Computed values

Task: estimate the r2SCAN+rVV10 result for the GaAs(110) surface carrying 3.0 adsorbed chlorine atoms per nm², with no adsorbates beforehand (A = 1.35 nm² per surface cell) (remark: a rebuilt layer, which a real surface needn't reach; this method missed its lab check on level shifts).
Answer: energy of the highest occupied electronic state in the slab's upper half, with the vacuum level at zero -6.04 eV and local LUMO energy in the slab's upper half (vacuum level as zero) -4.85 eV

Task: estimate the HSE06//r2SCAN+rVV10 result for the dimer-reconstructed Ge(100)-(2×1) surface, each dimer atom capped by one H, after uptake of 3.1 HCl nm⁻² (A = 1.28 nm² per surface cell) (remark: a rebuilt layer, which a real surface needn't reach; r2SCAN+rVV10 missed its lab check on level shifts).
Answer: energy of the highest occupied electronic state in the slab's upper half, with the vacuum level at zero -6.04 eV and local LUMO energy in the slab's upper half (vacuum level as zero) -4.07 eV